First-principles data

With r2SCAN, we obtain for the Si-vacancy pair (Si_Al–Va_N) in wurtzite aluminum nitride (P6_3mc, #186) (total magnetic moment 1 μB for q = -1 and 0 μB for q = -2, metastable configuration at q = -1) (remark: one charge is never the lowest (negative U)) a mass-weighted displacement ΔQ between the charge states (-1/-2) of 2.37 amu^½ Å and a largest displacement of an atom between the charge states (-1/-2) of 0.34 Å.
With r2SCAN, we obtain for Sn on Ga's site next to interstitial H in wurtzite GaN (P63mc) (net spin 0 μB at charge +2 and 1 μB at charge +1, in a metastable form at charge +2) (remark: one charge is never the lowest (negative U); the pair isn't bound at some charges) a mass-weighted displacement ΔQ between the charge states (+2/+1) of 4.46 amu^½ Å and a largest displacement of an atom between the charge states (+2/+1) of 0.93 Å.
Calculations on a substitutional N impurity at the O site in cubic scandia (Ia-3, #206) (total magnetic moment 1 μB for q = +4 and 2 μB for q = +3, metastable configuration at q = +3) with HISS (remark: it has rearranged away from the named sites; one charge is never the lowest (negative U)) yield a mass-weighted displacement ΔQ between the charge states (+4/+3) of 2.29 amu^½ Å and a largest displacement of an atom between the charge states (+4/+3) of 0.17 Å.
With DD-r2SCAN, we obtain for a substitutional Ag impurity at the Al site in α-aluminum oxide (R-3c, #167) (spin-polarized, total moment 2 μB at charge state 0 and 1 μB at charge state -1) a mass-weighted displacement ΔQ between the charge states (0/-1) of 1.84 amu^½ Å and a largest displacement of an atom between the charge states (0/-1) of 0.15 Å.
Calculations on Cr on Ti's site in tetragonal SrTiO3 (I4/mcm) (net spin 1 μB at charge +1 and 2 μB at charge 0) with DD-r2SCAN (remark: depends on the cell's size; may include a distortion of the host itself) yield a mass-weighted displacement ΔQ between the charge states (+1/0) of 2.92 amu^½ Å and a largest displacement of an atom between the charge states (+1/0) of 0.22 Å.
Calculations on the As-Bi pair (As_Ge–Bi_Ge) in diamond-cubic germanium (spin-polarized, total moment 1 μB at charge state +1 and 0 μB at charge state 0) with HSE06 (remark: one charge is never the lowest (negative U); it has rearranged away from the named sites) yield a mass-weighted displacement ΔQ between the charge states (+1/0) of 10.25 amu^½ Å and a largest displacement of an atom between the charge states (+1/0) of 0.91 Å.
With HSE06, we obtain for a substitutional Hg impurity at the Mg site in rocksalt magnesia (spin-polarized, total moment 1 μB at charge state +1 and 0 μB at charge state 0) a mass-weighted displacement ΔQ between the charge states (+1/0) of 1.23 amu^½ Å and a largest displacement of an atom between the charge states (+1/0) of 0.11 Å.
With HISS, we obtain for a substitutional Mo impurity at the Ti site in rutile titania (P4_2/mnm, #136) (spin-polarized, total moment 0 μB at charge state +2 and 1 μB at charge state +1) (remark: depends on the cell's size) a mass-weighted displacement ΔQ between the charge states (+2/+1) of 2.79 amu^½ Å and a largest displacement of an atom between the charge states (+2/+1) of 0.14 Å.